First-principles data

[rev-vdW-DF2] solid Bi(C3HF6O)3(py)2 (C3HF6O has SMILES [O-]C(C(F)(F)F)C(F)(F)F), molecular crystal, space group P32, 3 formula units per primitive cell (remark: this method missed its lab check on differences between like compounds; this functional's sublimation energies depend on the pseudopotentials): sublimation energy at 0 K without ZPE = 159.7 kJ/mol, ΔH_subl at T = 298 K = 154.2 kJ/mol, crystal dissociation energy into unrelaxed monomers = 185.4 kJ/mol, ΔE_relax (isolated molecule, crystal geometry → optimized geometry) = -25.6 kJ/mol
[rev-vdW-DF2] cyclopentadienyl dissociation to cyclo[CCHCHCHCH] + H on Ti5Si3(0001) (Si/Ti-terminated, all species adsorbed) (remark: the program warned about an electronic state): C–H distance in the transition state, breaking bond = 1.53 angstrom, absolute value of the transition-state imaginary frequency, frozen slab = 1087 cm⁻¹, transition-state net Bader charge of the adsorbate = -1.14 e, zero-point vibrational energy correction to the forward reaction barrier = -0.15 eV
[r²SCAN] orthorhombic zirconium disilicide (Cmcm), cleavage fracture on (100) planes, C49 structure, axes c < a < b, a cut that shares one atomic plane's atoms between the two sides, with 1 Zr and 1 Si per cell outermost on one side and 1 Zr and 3 Si per cell on the other (remark: not checked against measurements; r2SCAN probably overstates the clean faces' magnetism; this cut was chosen for its relaxed work, and a flat one may break fewer bonds): rigid W_sep (both faces together, unrelaxed) = 4.28 J/m², peak tensile stress in unrelaxed cleavage = 25.6 GPa, displacement jump at peak traction = 0.6 angstrom, unrelaxed work of separation per bond broken = 0.73 eV
[harmonic transition-state theory on rev-vdW-DF2] reaction Rh(MeCp)(chd)* + O* → Rh(cyclo[CH2CHCHCHCHCH])(MeCp)* + OH* on Rh(211) precovered with 7.9 O per nm², 1.78 nm² cell, chd: 1,3-cyclohexadiene (remark: this method missed its lab check on clean surfaces' barriers; the layer rearranges into a higher form than its reference, and a lower one may exist; an adsorbate's ring lies on the surface, and has nearly left its metal; may be too fast, as any rise to the separated fragments isn't counted): common logarithm of the rate constant of the forward reaction in s⁻¹ per site, at 200 °C and unit coverages = 3.4, common logarithm of the rate constant of the forward reaction in s⁻¹ per site, at 300 °C and unit coverages = 4.9, common logarithm of the rate constant of the forward reaction in s⁻¹ per site, at 400 °C and unit coverages = 6.0
[PBEsol on HSE06 geometries] hexagonal lanthanum(III) oxide, (Hf_La + Zr_La) complex, charge +1, spin 1/2, about Cs symmetry, nucleus: Hf with 6 O at 2.12 to 2.14 Å, part of the defect, 4.0 Å from the atom with the most spin (remark: this charge is never the stable one; the isotropic part lacks core polarization): ¹⁷⁷Hf Fermi contact hyperfine interaction = 19.2 MHz, ¹⁷⁷Hf dipolar HFC A_dip (A∥ = A_iso + 2A_dip) = 0.55 MHz
[r²SCAN molecular dynamics] amorphous HfO2 with 6.7 OH per nm², then with OH replaced by Cl at 3.3 per nm², recoil ejection of HfCl from the surface, kick along the outward normal to the group HfCl as a whole with ligands that it shared with its neighbours, which has 5 Hf-O, 1 Hf-Cl and 1 Cl-Hf bonds to the surface and whose Hf lies 3.39 Å below the highest atom, 1.19 nm² cell at 0 K, one trajectory after a recoil of 14.33 eV (remark: may be off, as the trajectory didn't conserve energy well; a learned potential made the glass): polar emission angle of HfCl2(OH)2 on clearing the surface = 38 °, lateral kinetic energy of HfCl2(OH)2 as it clears the surface = 0.33 eV, ro-vibrational KE of HfCl2(OH)2 upon detachment from the surface = 2.51 eV, lattice kinetic energy as the departing HfCl2(OH)2 clears the slab = 2.48 eV, displacement of the most displaced slab atom as the departing HfCl2(OH)2 clears the surface = 1.35 angstrom
[HSE06] Si vacancy near the interface of SiO2 on the polar faces of 4H-SiC (model 3), 3.2 Å into the 4H-SiC from interface 1, the Si face, (0001), of 4H-SiC against SiO2, at a site bonded to 4 C, Fermi level at the VBM of 4H-SiC, against Si (remark: one site in one model; not checked against measurements): defect formation energy in charge state -1 = 9.15 eV, defect formation energy in charge state -2 = 11.12 eV, defect formation energy in charge state -3 = 13.92 eV, defect formation energy in charge state -4 = 17.22 eV
[PBE0-D3(BJ)/SMD//B3LYP-D4] aqueous oxidation of the Si-H bond of Si(SiH3)2(OH)-H (a cluster model of silicon) by H2O2 with NH3, 3 further explicit waters, etchant at 1 mol/L, its parts already together, multistep oxidation (remark: this method missed its lab check): ΔG(separated reactants → reactant complex) at 25 °C = 10.7 kJ/mol, ΔG at 25 °C from the separated reactants to the first transition state (Si–O bond formation with hydrogen transfer) = 38.0 kJ/mol, Gibbs energy of the addition intermediate at 25 °C measured from the isolated reactants = 33.0 kJ/mol, Gibbs free energy of TS2 (H–O bond formation, Si–H and O–O bond cleavage) relative to the separated reactants at 25 °C = 81.3 kJ/mol, relative Gibbs energy of the post-reaction complex (25 °C, separated reactants as zero) = -416.3 kJ/mol